Simulation summary

Compound & Space group & Case & Theory & Remark & m$_{e}$* [m₀] \\
\hline
NbSeBr2 & C2 & - & HSE06+D3 & doubtful & 1.46 \\
C$_{3}$H$_{4}$I$_{2}$O$_{2}$ & P2$_{1}$/c, monoclinic & pressure: 0.5 GPa & DFT-LDA & - & 2.88 \\
C6H14O5 & C2 & at 1.5 GPa & DFT-LDA & - & 3.16 \\
monoclinic HfO2 & P21/c & +3% shear strain between [010] and [001] & rSCAN & - & 1.48 \\
Be$_{2}$C$_{3}$ & Pnnm, orthorhombic & - & DFT (PBEsol) & - & 0.34 \\
BeMgMn$_{2}$Te$_{4}$ & Cm, monoclinic & +4.5% strain applied along the [010] axis & hybrid DFT (HSE06) & doubtful & 0.49 \\
Hf$_{2}$S$_{4}$Se$_{6}$Sn$_{3}$ & P3m1, trigonal & biaxial ε$_{∥}$ = +1.5%, (0001) plane & r²SCAN+D3(BJ) & - & 0.55 \\
Ca2ZrO4 & I4/mmm & - & OFR2 & doubtful & 0.54 \\
BGaN$_{2}$ & P$\bar{6}$m2, hexagonal & pressure: 4 GPa & rev-vdW-DF2 & - & 0.40 \\
Ge$_{3}$H$_{3}$O$_{6}$Y & R3m, rhombohedral & - & vdW-DF-cx & - & 0.85 \\
O$_{8}$SiSn$_{2}$Zn$_{2}$ & C2/m, monoclinic & at the lattice parameters of Cd$_{2}$Sn$_{2}$SiO$_{8}$ & DFT (PBEsol) & - & 0.25 \\
γ-H$_{2}$Mg & Pbcn, orthorhombic & - & hybrid DFT (HSE06) & - & 0.51 \\
antiferroelectric O$_{3}$PbZr & - & biaxial ε$_{∥}$ = +1%, (001) plane & r²SCAN+rVV10 & - & 0.38 \\
CuF$_{4}$La & P4/mmm, tetragonal & - & hybrid DFT (HSE06) & - & 0.56 \\
H$_{2}$I$_{4}$LaSc & C2/m, monoclinic & - & vdW-DF-C09 & - & 1.60 \\
Mg$_{4}$RbSb$_{3}$ & P4/mmm, tetragonal & +0.5% strain applied along the [001] axis & r²SCAN+D4 & - & 0.37 \\